Task: estimate the DFT (r2SCAN) result for Cu2AgGa2 (Cmmm).
Answer: principal EFG component V_zz at the Cu site 1.82 ×10²¹ V/m², η_Q(Cu) 0.37, magnitude of the Cu quadrupole coupling constant 9.67 MHz, highest NQR transition frequency for Cu 4.95 MHz, principal EFG component V_zz at the Ag site 7.68 ×10²¹ V/m² and η_Q(Ag) 0.98

Q: What does DFT (r2SCAN) give for CuGaMo2O8 (C2/c)?
A: The principal EFG component V_zz at the Cu site is -0.91 ×10²¹ V/m², the η_Q(Cu) is 0.33, the magnitude of the Cu quadrupole coupling constant is 4.82 MHz, the highest NQR transition frequency for Cu is 2.45 MHz, the principal EFG component V_zz at the Ga site is 2.49 ×10²¹ V/m² and the η_Q(Ga) is 0.67.

Q: What does r2SCAN+rVV10 give for InSnSbSe (R3m)?
A: The principal EFG component V_zz at the Sb site is -10.8 ×10²¹ V/m², the η_Q(Sb) is 0.00, the magnitude of the Sb quadrupole coupling constant is 142 MHz, the highest NQR transition frequency for Sb is 42.5 MHz, the principal EFG component V_zz at the Se site is -2.29 ×10²¹ V/m² and the η_Q(Se) is 0.00.

Q: What does DFT (r2SCAN) give for LaRhS (P-6m2)?
A: The principal EFG component V_zz at the La site is 0.75 ×10²¹ V/m², the η_Q(La) is 0.00, the magnitude of the La quadrupole coupling constant is 3.74 MHz, the highest NQR transition frequency for La is 0.802 MHz, the principal EFG component V_zz at the Rh site is 20.0 ×10²¹ V/m² and the η_Q(Rh) is 0.00.

Q: What does r2SCAN+rVV10 give for AuSnGeAs (R3m)?
A: The principal EFG component V_zz at the As site is -0.13 ×10²¹ V/m², the η_Q(As) is 0.05, the magnitude of the As quadrupole coupling constant is 0.988 MHz and the highest NQR transition frequency for As is 0.494 MHz.

Q: What does DFT (r2SCAN) give for Sc2Ir3Al9 (C2/c)?
A: The principal EFG component V_zz at the Sc site is -0.49 ×10²¹ V/m², the η_Q(Sc) is 0.80, the magnitude of the Sc quadrupole coupling constant is 2.61 MHz and the highest NQR transition frequency for Sc is 0.520 MHz.

Task: estimate the DFT (r2SCAN) result for MgCuAs2 (Fmmm).
Answer: principal EFG component V_zz at the Mg site 0.28 ×10²¹ V/m², η_Q(Mg) 0.84, magnitude of the Mg quadrupole coupling constant 1.35 MHz, highest NQR transition frequency for Mg 0.367 MHz, principal EFG component V_zz at the Cu site -1.18 ×10²¹ V/m² and η_Q(Cu) 0.87

Q: What does DFT (r2SCAN) give for TaIr2Cu (I4/mmm)?
A: The principal EFG component V_zz at the Ta site is -9.21 ×10²¹ V/m², the η_Q(Ta) is 0.00, the magnitude of the Ta quadrupole coupling constant is 706 MHz, the highest NQR transition frequency for Ta is 151 MHz, the principal EFG component V_zz at the Cu site is -2.07 ×10²¹ V/m² and the η_Q(Cu) is 0.00.